First-principles data

CoSi64 (R-3m, #166) by DFT (r2SCAN) => Nv at 300 K 5.3e+19 cm⁻³, spacing between the uppermost valence band and the next one of like spin 0.00 eV, energy separation between the spin-up and spin-down valence-band maxima 0.16 eV
CoCuF6Na2 (P21/c, #14) by r2SCAN+U => Nv at 300 K 1.1e+20 cm⁻³, spacing between the uppermost valence band and the next one of like spin 0.00 eV, energy separation between the spin-up and spin-down valence-band maxima 0.68 eV
Cl6InKU (P-31c, #163) by r2SCAN+U => Nv at 300 K 1.5e+20 cm⁻³, spacing between the uppermost valence band and the next one of like spin 0.00 eV, energy separation between the spin-up and spin-down valence-band maxima 0.39 eV
Cs4IO5 (I4, #79) by r2SCAN+rVV10 => Nv at 300 K 6.5e+20 cm⁻³, spacing between the uppermost valence band and the next one of like spin 0.95 eV, energy separation between the spin-up and spin-down valence-band maxima 0.89 eV
CaO13P3Ti3 (P21/m, #11) by r2SCAN+U => Nv at 300 K 3.1e+20 cm⁻³, spacing between the uppermost valence band and the next one of like spin 0.01 eV, energy separation between the spin-up and spin-down valence-band maxima 0.13 eV
NiO8S2 (R3, #146) by r2SCAN+U => Nv at 300 K 8.9e+20 cm⁻³, spacing between the uppermost valence band and the next one of like spin 0.00 eV, energy separation between the spin-up and spin-down valence-band maxima 0.07 eV
C12H8CoCuN8O4 (C2/c) by r2SCAN+rVV10 => Nv at 300 K 1.2e+21 cm⁻³, spacing between the uppermost valence band and the next one of like spin 0.00 eV, energy separation between the spin-up and spin-down valence-band maxima 0.17 eV
KMnGa2(PO4)3·2H2O (C2/c, #15) by r2SCAN+U => Nv at 300 K 9e+20 cm⁻³, spacing between the uppermost valence band and the next one of like spin 0.00 eV, energy separation between the spin-up and spin-down valence-band maxima 1.44 eV
F7MoRb2 (Pmn21, #31) by r2SCAN+U => Nv at 300 K 1e+21 cm⁻³, spacing between the uppermost valence band and the next one of like spin 0.00 eV, energy separation between the spin-up and spin-down valence-band maxima 2.29 eV
Co3F12NiTl2 (C2/m, #12) by r2SCAN+U => Nv at 300 K 1.2e+21 cm⁻³, spacing between the uppermost valence band and the next one of like spin 0.03 eV, energy separation between the spin-up and spin-down valence-band maxima 0.40 eV
LiNpSn2Cl8 (P-1) by r2SCAN+rVV10 => Nv at 300 K 4.5e+20 cm⁻³, spacing between the uppermost valence band and the next one of like spin 0.08 eV, energy separation between the spin-up and spin-down valence-band maxima 1.25 eV
CrF2 (P21/c, #14) by r2SCAN+U => Nv at 300 K 5.7e+20 cm⁻³, spacing between the uppermost valence band and the next one of like spin 0.00 eV
Rb2UI2Br4 (C2/m) by r2SCAN+U => Nv at 300 K 3.4e+20 cm⁻³, spacing between the uppermost valence band and the next one of like spin 0.00 eV, energy separation between the spin-up and spin-down valence-band maxima 0.55 eV
Sr6YFe(BO3)6 (R-3) by r2SCAN+U => Nv at 300 K 7.1e+20 cm⁻³, spacing between the uppermost valence band and the next one of like spin 0.00 eV, energy separation between the spin-up and spin-down valence-band maxima 0.15 eV
Fe5O12Ti3 (P1, #1) by r2SCAN+U => Nv at 300 K 7.3e+20 cm⁻³, spacing between the uppermost valence band and the next one of like spin 0.02 eV, energy separation between the spin-up and spin-down valence-band maxima 1.05 eV
F11OV4 (P1, #1) by r2SCAN+U => Nv at 300 K 2.5e+20 cm⁻³, spacing between the uppermost valence band and the next one of like spin 0.08 eV
Li2O12P3Ti2 (Pbcn, #60) by r2SCAN+U => Nv at 300 K 4.5e+20 cm⁻³, spacing between the uppermost valence band and the next one of like spin 0.00 eV, energy separation between the spin-up and spin-down valence-band maxima 2.73 eV
Br6InTiTl2 (P-1, #2) by r2SCAN+U+rVV10 => Nv at 300 K 9.3e+19 cm⁻³, spacing between the uppermost valence band and the next one of like spin 0.16 eV, energy separation between the spin-up and spin-down valence-band maxima 0.17 eV
CmVS3 (Pnma, #62) by DFT (r2SCAN) => Nv at 300 K 9.9e+19 cm⁻³, spacing between the uppermost valence band and the next one of like spin 0.00 eV, energy separation between the spin-up and spin-down valence-band maxima 0.17 eV
Rb2WF6 (P-3m1) by r2SCAN+U => Nv at 300 K 1.1e+21 cm⁻³, spacing between the uppermost valence band and the next one of like spin 0.00 eV
C6H10GdN3O11P2 (C2/c, #15) by r2SCAN+rVV10 => Nv at 300 K 7.4e+20 cm⁻³, spacing between the uppermost valence band and the next one of like spin 0.00 eV, energy separation between the spin-up and spin-down valence-band maxima 0.03 eV
EuBr3·6H2O (P2/c, #13) by r2SCAN+rVV10 => Nv at 300 K 3.6e+20 cm⁻³, spacing between the uppermost valence band and the next one of like spin 0.00 eV, energy separation between the spin-up and spin-down valence-band maxima 0.07 eV
MoO2 (Fm-3m, #225) by r2SCAN+U => Nv at 300 K 3.2e+20 cm⁻³, spacing between the uppermost valence band and the next one of like spin 0.80 eV, energy separation between the spin-up and spin-down valence-band maxima 0.72 eV
Au2GdO16S4 (C2/m, #12) by DFT (r2SCAN) => Nv at 300 K 1.2e+20 cm⁻³, spacing between the uppermost valence band and the next one of like spin 1.46 eV, energy separation between the spin-up and spin-down valence-band maxima 1.51 eV